DFT results

Q: What does HSE06 give for the point defect Fe_{i} in monoclinic HfO2 (P2_1/c) (charge +2, spin 2, about Ci symmetry, nucleus: O with 1 Fe at 1.98 Å and 3 Hf at 2.11 to 2.21 Å, 1.98 Å from the atom with the most spin, mean of 2 alike)?
A: The ¹⁷O isotropic hyperfine coupling constant is -9.72 MHz, the ¹⁷O anisotropic HFCC A_aniso (A∥ = A_iso + 2A_aniso) is -2.29 MHz, the oxygen-17 quadrupole coupling constant (QCC) is -1.47 MHz, the η is 0.56, the net unpaired spin inside the atomic Voronoi polyhedron is 0.078 electrons and the spin-up minus spin-down s occupation in the atom's PAW sphere is 0.005 electrons.

Q: What does PBEsol on HSE06 geometries give for Fe on Si's site in α-quartz SiO2 (P3221) (charge -1, spin 5/2, about C2 symmetry, nucleus: O with 1 Si at 1.58 Å and 1 Fe at 1.83 Å, 1.83 Å from the atom with the most spin, mean of 2 alike)?
A: The ¹⁷O isotropic hyperfine coupling constant is -13.6 MHz, the ¹⁷O anisotropic HFCC A_aniso (A∥ = A_iso + 2A_aniso) is -1.66 MHz, the oxygen-17 quadrupole coupling constant (QCC) is -2.91 MHz and the net unpaired spin inside the atomic Voronoi polyhedron is 0.212 electrons.